ordered Mg0.25Zn0.75O (11-20) (R-3m), 7.6 Å film by PBE+D3 (remark: doubtful: it includes the strain energy of another functional's geometry) => E_surf 2.03 J/m^2
ordered Ba0.5Sr0.5O2 (100) (Pmn2_1), 10.1 Å film by PBEsol => E_surf 0.45 J/m^2
BeNi3Al2 (010) (Cmmm), 12.0 Å film by PW91 (remark: doubtful: it includes the strain energy of another functional's geometry) => E_surf 1.58 J/m^2
Co3Fe (111) (Pm-3m), 6.0 Å film by EAM (force field) => E_surf 1.81 J/m^2
AlN (10-10), 10.8 Å film by LDA (remark: doubtful: it includes the strain energy of another functional's geometry) => E_surf 2.41 J/m^2
In2S3 (0001) (R-3c), 6.0 Å film by PBE => E_surf 0.23 J/m^2
wurtzite CuCl (10-10), 6.6 Å film by vdW-DF => E_surf 0.21 J/m^2
stishovite (SiO2) (P4_2/mnm), (001) slab, 6.7 Å film by PBE+D3(BJ) (remark: doubtful: it includes the strain energy of another functional's geometry) => E_surf 3.08 J/m^2; vs expt.: SiO2 (amorphous): mean surface energy = 0.26 J/m² (siloxane (Si-O-Si) surface)
Cu (110), 7.6 Å film by SevenNet-0 (machine-learned potential) => E_surf 1.58 J/m^2; vs expt.: Cu (Fm-3m): mean surface energy = 1.78 J/m²
wurtzite GaN (P63mc), (10-10) surface, 5.6 Å film by PW91 (remark: doubtful: it includes the strain energy of another functional's geometry) => E_surf 1.42 J/m^2
PbSiGe2 (11-20) (P3m1), 6.3 Å film by PET-OMAD-S (machine-learned potential) => E_surf 0.69 J/m^2
rock-salt TiN (Fm-3m), (001) surface, 6.3 Å film by MEAM (force field) => E_surf 1.79 J/m^2
HfNb2VC4 (11-20) (R3m), 7.9 Å film by PET-MAD-S 1.6 (machine-learned potential) => E_surf 3.49 J/m^2
B1 MgSe (001), 10.9 Å film by r²SCAN => E_surf 0.39 J/m^2
tetragonal KHF2 (100), 13.7 Å film by r²SCAN => E_surf 0.29 J/m^2
wurtzite ZnSe (P63mc), (10-10) surface, 14.0 Å film by Stillinger-Weber (force field) => E_surf 0.82 J/m^2; vs expt.: ZnSe (F-43m): surface energy = 0.6 J/m² ((110) face, fracture energy, fracture experiments)
scheelite-type CaMoO4 (I41/a), (001) surface, 8.7 Å film by MS2 (remark: doubtful: it includes the strain energy of another functional's geometry) => E_surf 0.51 J/m^2
TiMo (100) (Cmmm), 9.5 Å film by PET-MAD-S 1.6 (machine-learned potential) => E_surf 2.70 J/m^2
chalcopyrite ZnGeAs2 (I-42d), (110) surface, 6.1 Å film by PET-OMat-S (machine-learned potential) => E_surf 0.57 J/m^2
ordered Ge0.5Si0.5O2 (001) (P2_1), 21.4 Å film by PET-MAD-S 1.6 (machine-learned potential) => E_surf 1.70 J/m^2
PdGa2Al2Ge (11-20) (R3m), 8.6 Å film by PBE (remark: doubtful: it includes the strain energy of another functional's geometry) => E_surf 0.72 J/m^2
NbN (110) (I4_1md), 7.1 Å film by LAK (remark: doubtful: it includes the strain energy of another functional's geometry) => E_surf 2.47 J/m^2
CuO (101) (P4_2/mmc), 10.1 Å film by PBE (remark: doubtful: it includes the strain energy of another functional's geometry) => E_surf 0.58 J/m^2
CaGa2GeTe (11-20) (P6_3mc), 8.5 Å film by PET-MAD-S 1.6 (machine-learned potential) => E_surf 0.68 J/m^2